DFT results

| Compound | Symmetry | System | Functional | Remark | Vacuum work function [eV] |
|---|---|---|---|---|---|
| tetragonal NbSc<sub>2</sub>Si<sub>2</sub> | P4/mbm | (100) surface plane, 13.7 Å film | r²SCAN | - | 3.57 |
| cubic Ga<sub>2</sub>Mg<sub>6</sub>N | Fm-3m | (111) surface plane, 9.9 Å film | HSE | - | 3.74 |
| Mn3P | I-4 | (100) surface, 8.8 Å film | HSE | doubtful | 3.99 |
| GaAg<sub>2</sub>SrS<sub>4</sub> | - | (100)-oriented film, about 10 Å thick (on the ordered crystal's own axes), with Se for the outermost S | r²SCAN | - | 6.17 |